formula & symmetry & method & result \\
\hline
LiAgPuF$_6$ (lithium silver plutonium fluoride) & #163 & r2SCAN & electron DOS mass m$_{de}$ 19 m_0; effective density of states in the conduction band at 300 K 2.2e+21 per cm³; energy distance to the next-lowest conduction band with the same spin orientation 0.00 eV; separation between the spin-up and spin-down conduction band minima 0.99 eV; effective mass of a hole (m*$_h$) 15 m_0; effective hole mass for density of states calculations 11 m_0 \\
Sm$_2$Fe$_2$O$_3$Se$_2$ & #139 & r2SCAN & electron DOS mass m$_{de}$ 9.7 m_0; effective density of states in the conduction band at 300 K 7.6e+20 per cm³; energy distance to the next-lowest conduction band with the same spin orientation 0.40 eV; effective mass of a hole (m*$_h$) 5.1 m_0; effective hole mass for density of states calculations 6.1 m_0; effective DOS N$_v$ (T = 300 K) 3.8e+20 per cm³ \\
PtC$_{10}$N$_2$H$_8$Cl$_2$F$_2$ & #2 & r2SCAN+rVV10 & electron DOS mass m$_{de}$ 4.4 m_0; effective density of states in the conduction band at 300 K 2.3e+20 per cm³; energy distance from the lowest conduction band to the next 0.29 eV; effective hole mass for density of states calculations 17 m_0; effective DOS N$_v$ (T = 300 K) 1.7e+21 per cm³; ΔE(VB1–VB2) 0.28 eV \\
Rb2NaI3 & Immm & r2SCAN+rVV10 & electron DOS mass m$_{de}$ 0.33 m_0; effective density of states in the conduction band at 300 K 4.7e+18 per cm³; energy distance from the lowest conduction band to the next 1.47 eV; effective mass of a hole (m*$_h$) 2.3 m_0; effective hole mass for density of states calculations 2.5 m_0; effective DOS N$_v$ (T = 300 K) 1e+20 per cm³ \\
Tl$_3$PmAc$_2$S$_6$ (thallium promethium actinium sulfide) & #12 & r2SCAN+rVV10 & electron DOS mass m$_{de}$ 3.3 m_0; effective density of states in the conduction band at 300 K 1.5e+20 per cm³; energy distance from the lowest conduction band to the next 0.06 eV; effective mass of a hole (m*$_h$) 0.41 m_0; effective hole mass for density of states calculations 0.41 m_0; effective DOS N$_v$ (T = 300 K) 6.7e+18 per cm³ \\
Sc$_3$O$_3$Se & #148 & r2SCAN & electron DOS mass m$_{de}$ 0.75 m_0; effective density of states in the conduction band at 300 K 1.6e+19 per cm³; energy distance from the lowest conduction band to the next 0.24 eV; effective mass of a hole (m*$_h$) 3.5 m_0; effective hole mass for density of states calculations 11 m_0; effective DOS N$_v$ (T = 300 K) 9.5e+20 per cm³ \\
Cs2H2Po & C2/c & r2SCAN+rVV10 & electron DOS mass m$_{de}$ 1.6 m_0; effective density of states in the conduction band at 300 K 5e+19 per cm³; energy distance from the lowest conduction band to the next 0.28 eV; effective mass of a hole (m*$_h$) 3.0 m_0; effective hole mass for density of states calculations 10 m_0; effective DOS N$_v$ (T = 300 K) 8.2e+20 per cm³ \\
FrLiWO$_4$ (francium lithium tungsten oxide) & #82 & r2SCAN+U & electron DOS mass m$_{de}$ 0.51 m_0; effective density of states in the conduction band at 300 K 9.2e+18 per cm³; energy distance from the lowest conduction band to the next 0.85 eV; effective mass of a hole (m*$_h$) 5.3 m_0; effective hole mass for density of states calculations 13 m_0; effective DOS N$_v$ (T = 300 K) 1.2e+21 per cm³ \\
DyTmAg$_2$Te$_4$ (dysprosium thulium silver telluride) & #35 & r2SCAN+rVV10 & electron DOS mass m$_{de}$ 0.97 m_0; effective density of states in the conduction band at 300 K 2.4e+19 per cm³; energy distance from the lowest conduction band to the next 0.08 eV; effective mass of a hole (m*$_h$) 0.43 m_0; effective hole mass for density of states calculations 0.42 m_0; effective DOS N$_v$ (T = 300 K) 6.8e+18 per cm³ \\
AgCu$_2$Cl$_6$ (silver copper chloride) & #2 & r2SCAN+rVV10 & electron DOS mass m$_{de}$ 1.7 m_0; effective density of states in the conduction band at 300 K 5.6e+19 per cm³; energy distance to the next-lowest conduction band with the same spin orientation 0.37 eV; separation between the spin-up and spin-down conduction band minima 4.26 eV; effective mass of a hole (m*$_h$) 2.7 m_0; effective hole mass for density of states calculations 3.2 m_0 \\
Tl2AuBr5 & C2/m & r2SCAN+rVV10 & electron DOS mass m$_{de}$ 1.1 m_0; effective density of states in the conduction band at 300 K 3e+19 per cm³; energy distance from the lowest conduction band to the next 2.89 eV; effective mass of a hole (m*$_h$) 1.5 m_0; effective hole mass for density of states calculations 3.1 m_0; effective DOS N$_v$ (T = 300 K) 1.4e+20 per cm³ \\
KBa3RuO6 & R-3c & r2SCAN & electron DOS mass m$_{de}$ 22 m_0; effective density of states in the conduction band at 300 K 2.6e+21 per cm³; energy distance to the next-lowest conduction band with the same spin orientation 0.00 eV; effective mass of a hole (m*$_h$) 10 m_0; effective hole mass for density of states calculations 15 m_0; effective DOS N$_v$ (T = 300 K) 1.4e+21 per cm³ \\
FrFe(SeO$_4$)$_2$ & #148 & r2SCAN+U & electron DOS mass m$_{de}$ 14 m_0; effective density of states in the conduction band at 300 K 1.4e+21 per cm³; energy distance to the next-lowest conduction band with the same spin orientation 0.00 eV; effective mass of a hole (m*$_h$) 13 m_0; effective hole mass for density of states calculations 13 m_0; effective DOS N$_v$ (T = 300 K) 1.2e+21 per cm³ \\
Cs2(SH)I & P21/m & r2SCAN+rVV10 & electron DOS mass m$_{de}$ 0.59 m_0; effective density of states in the conduction band at 300 K 1.1e+19 per cm³; energy distance from the lowest conduction band to the next 0.24 eV; effective mass of a hole (m*$_h$) 4.0 m_0; effective hole mass for density of states calculations 6.5 m_0; effective DOS N$_v$ (T = 300 K) 4.2e+20 per cm³ \\
Li$_3$La$_2$CeS$_6$ (lithium lanthanum cerium sulfide) & #12 & r2SCAN & electron DOS mass m$_{de}$ 1.0 m_0; effective density of states in the conduction band at 300 K 2.6e+19 per cm³; energy distance to the next-lowest conduction band with the same spin orientation 0.17 eV; separation between the spin-up and spin-down conduction band minima 0.06 eV; effective hole mass for density of states calculations 20 m_0; effective DOS N$_v$ (T = 300 K) 2.3e+21 per cm³ \\
NiMn$_3$Cr$_2$(PO$_4$)$_6$ & #1 & r2SCAN+U & electron DOS mass m$_{de}$ 6.2 m_0; effective density of states in the conduction band at 300 K 3.9e+20 per cm³; energy distance to the next-lowest conduction band with the same spin orientation 0.01 eV; separation between the spin-up and spin-down conduction band minima 0.61 eV; effective mass of a hole (m*$_h$) 3.2 m_0; effective hole mass for density of states calculations 2.5 m_0 \\